Computed values

VMo2TaSe8 (P3m1), -1.5% uniaxial strain along [11-20]
functional: r2SCAN+rVV10
volume: 21 Å³ per atom

BaGa2GeO6 (R3), ordered R3 structure with 33% unlike-atom pairs
functional: r2SCAN
volume: 14 Å³ per atom

scandium gold oxide (ScAu2O4) (I41/a)
functional: PBEsol
volume: 12 Å³ per atom

CrCdO6I (P-31c), ferromagnetic (0001) planes stacked antiferromagnetically
functional: PBEsol
net moment: 0.0 μB per atom

C8H4P2 (P21/c)
functional: r2SCAN+D3(BJ)
remark: doubtful: it relaxed to a cell whose proportions differ from the given one's by over 8%
energy of formation: 0.3 eV per atom

C10H8BCl2N2 (P-1), at 2 GPa
functional: r2SCAN0
theoretical smallest direct gap: 1.113 eV

Sc-Hf-In compound ScHfIn4 (F-43m)
functional: HSE06
density of states within about 0.2 eV of the Fermi level: 0.384 states/eV per atom

Ag-Cu-Bi compound AgCu2Bi4 (R-3m), at 3 GPa
functional: HSE06
theoretical band gap: 0.0 eV